DFT results

Compound; Symmetry; Method; Bader volume averaged over Zr sites [Å³]; Bader volume averaged over Pd sites [Å³]; Bader volume averaged over Zn sites [Å³]
ZrPd₅Zn; No. 123; DFT (r2SCAN); 12.4; 17.8; 11.4